DFT results

Ru3ZnP2 [P-4m2] was studied in DFT (r2SCAN), where its magnetization M equals 0.0 μB/atom.
Within PET-OMat, quasi-harmonic to first order, on a structure that the potential relaxed and DFT didn't, spinel magnesium chromite is found to have a MLIP-predicted CLTE at T = 300 K, averaged over the three axes of 5.8 ppm/K, an average linear CTE (300–1000 K, MLIP) of 7.6 ppm/K, an average Grüneisen parameter at 300 K from a machine-learning potential of 1.01, a (∂P/∂T)_V at 300 K from a machine-learned interatomic potential of 2.76 MPa/K, an axial thermal expansivity along a at T = 300 K using a machine-learned force field of 5.8 ppm/K and a linear thermal expansion coefficient along the b axis at 300 K from a machine-learned potential of 5.8 ppm/K. As measured, MgCr2O4 (Fd-3m) has a linear thermal expansion coefficient of 7.2 10⁻⁶/K (spinel, listed for 800 °C) and a linear thermal expansion coefficient of 7.9 10⁻⁶/K (298 to 1273 K).
Na4FeO3 [Cmc2_1, #36] was studied in DFT (r2SCAN), where its highest magnetic moment on any atom equals 3.18 Bohr magnetons and its energy gain of the FM state over the most stable alternative spin configuration equals -30 meV per magnetic atom.
Within DD-r2SCANH with spin-orbit coupling, Cu4TiS4 [I-42m, #121] is found to have a calculated band gap Eg of 2.4 eV.